Simulation summary

Within LDA, Ga substituting for B in MnB2SnO6 (R-3) (1 in 8) is found to have a total magnetization of the cell of 20 μ_B and a maximum site-projected spin moment of 4.467 μ_B.